Formula; Space group; Case; Functional; Remark; Result
Na2RuF6; P-31m; neutral point defect Ru_{Na}, 27-atom supercell; r2SCAN meta-GGA; -; "DOS within ~0.4 eV of EF 0.282 states/eV per atom; spin polarization around the Fermi energy -94.20 %; total magnetic moment per cell 5 μ_B; max. atomic spin moment ms 1.031 μ_B"
HfTi2V2N5; I4/mmm; -; optPBE-vdW; -; DOS within ~0.4 eV of EF 0.622 states/eV per atom
Ca4MgIn3; R-3m; point defect Sn_{Mg}, 1 in every 4 substituted; r2SCAN+SOC; -; DOS within ~0.4 eV of EF 0.451 states/eV per atom
HfPd3; Pm-3m; point defect Zr_{Hf}, 1 in every 8 substituted; DFT (PBEsol); doubtful: the average over energy may be far from the value at the Fermi level itself, and can even change the other way; DOS within ~0.4 eV of EF 0.586 states/eV per atom
Ca4Ir4Ga2SiGe; I4mm; -; r2SCAN+SOC; -; DOS within ~0.4 eV of EF 0.406 states/eV per atom
CoNi3Ge2Si2; Amm2; neutral point defect V_{Si} (10-fold site), 32-atom supercell; AM05; -; DOS within ~0.4 eV of EF 0.462 states/eV per atom
Sr3Al11; C2/m; point defect Ga_{Al} (12-fold site), 1 in every 22 substituted; DFT (PBEsol); -; DOS within ~0.4 eV of EF 0.384 states/eV per atom
La2Pt4AlSi3; C222; neutral Si interstitial, 30-atom cell; r2SCAN meta-GGA; -; DOS within ~0.4 eV of EF 0.415 states/eV per atom